Computed values

Formula & Symmetry & System & Method & Remark & Result \\
\hline
Sn$_{2}$C$_{3}$ & I$\bar{4}$m2, no. 119 & - & MACE-MPA-0 (machine-learned potential) & - & lowest ω$_{opt}$(Γ) (< 0 if imaginary) -434.1 cm-1 \\
digallium pentatelluride & I4/m, no. 87 & uniaxial strain ∥ [100]: +1.5% & DFT-r2SCAN & - & lowest ω$_{opt}$(Γ) (< 0 if imaginary) 65.26 cm-1 \\
SrP & Immm & on the lattice of SrAs & vdW-DF3-opt2 & - & lowest ω$_{opt}$(Γ) (< 0 if imaginary) 104.5 cm-1 \\
Pt5Au & P4/mmm & at 10 GPa & DFT-HSE06 & - & lowest ω$_{opt}$(Γ) (< 0 if imaginary) 58.87 cm-1 \\
TbY$_{2}$Si$_{6}$ & R$\bar{3}$m, no. 166 & - & PET-OMat-S (machine-learned potential) & not the ground state & lowest ω$_{opt}$(Γ) (< 0 if imaginary) 81.58 cm-1 \\
Nb3Co4Cu & I4/mmm & - & MACE-MPA-0 (machine-learned potential) & - & lowest ω$_{opt}$(Γ) (< 0 if imaginary) 97.69 cm-1 \\
Cu3Sn & P63/mmc & - & DFT-PBEsol & - & lowest ω$_{opt}$(Γ) (< 0 if imaginary) 85.06 cm-1 \\
TaMnRu$_{2}$ & P4/mmm, no. 123 & - & DFT-HSE06 & - & lowest ω$_{opt}$(Γ) (< 0 if imaginary) 130.9 cm-1 \\
RhPd$_{5}$ & P4/mmm, no. 123 & under biaxial strain of -2% in the (100) plane & DFT-HSE06 & - & lowest ω$_{opt}$(Γ) (< 0 if imaginary) 66.22 cm-1 \\
Sc2CH2 & P-3m1 & -0.5% biaxial strain in the (0001) plane & PET-OMat-S (machine-learned potential) & - & lowest ω$_{opt}$(Γ) (< 0 if imaginary) 203.1 cm-1 \\
W$_{2}$NbSi$_{6}$ & Fmmm, no. 69 & - & DFT-PBEsol & - & lowest ω$_{opt}$(Γ) (< 0 if imaginary) 129.8 cm-1; total EPC strength λ 0.213; electronic mean free path at T = 300 K 12.57 nm \\
SrZnGa & Imm2, no. 44 & - & PET-OMat-S (machine-learned potential) & - & lowest ω$_{opt}$(Γ) (< 0 if imaginary) 48.75 cm-1 \\